First-principles data

GGA-PBEsol predicts that Sc2GaAlN4 (P4/mmm) has an average volume per atom of 10.2 Å³/atom. GGA-PBEsol predicts that rhombohedral ZnSc2O (R3m, #160) has a ΔE_f of -1.59 eV per atom. HSE predicts that Lu2AsBi (R-3m) has an average volume per atom of 26.4 Å³/atom. GGA-PBEsol predicts that LaTaN2S (P4mm) has a conduction-band effective mass of 0.50 m_e.